When the reaction [C4H10O2Si]H* + Hf(NMe2)4 → [C4H10O2Si]Hf(NMe2)3* + HNMe2 (Hf(NMe2)4 = tetrakis(dimethylamido)hafnium) at a full inhibitor layer of butyltrihydroxysilane (bound by Si(nBu)(OH)3 + H* → SiC4H11O2* + H2O; 2.8 per nm²), less one molecule per cell, on non-crystalline SiO2 with 4.1 surface OH groups per square nanometer (A = 1.45 nm², P = 10 Pa) is calculated with transition-state theory on rev-vdW-DF2//r²SCAN+rVV10 (remark: not checked against measurements; from a constrained structure, not a true saddle; one patch of a glass that a learned potential made; the slab has a lower form; with estimated vibrations), the log10(r_net / s⁻¹) per site at 150 °C, competing reactions neglected is 3.8, the log10(r_net / s⁻¹) per site at 250 °C, competing reactions neglected is 2.2 and the log10(r_net / s⁻¹) per site at 350 °C, competing reactions neglected is 1.0.
When the reaction BuSH → SBu* + H* (by S-H scission; BuSH = butanethiol) on non-crystalline Ta2O5 with 4.7 surface OH groups per square nanometer (A = 1.27 nm², P = 10 Pa) is calculated with transition-state theory on r²SCAN+rVV10 (remark: this method missed its lab check on sticking probabilities; one patch of a glass that a learned potential made; the product can fall back, so it assumes a further step that takes 1 s; the slab has a lower form; with estimated vibrations), the log10(r_net / s⁻¹) per site at 150 °C, competing reactions neglected is -7.0, the log10(r_net / s⁻¹) per site at 250 °C, competing reactions neglected is -8.3, the log10(r_net / s⁻¹) per site at 350 °C, competing reactions neglected is -9.4 and the log10(r_net / s⁻¹) per site at 450 °C, competing reactions neglected is -10.1.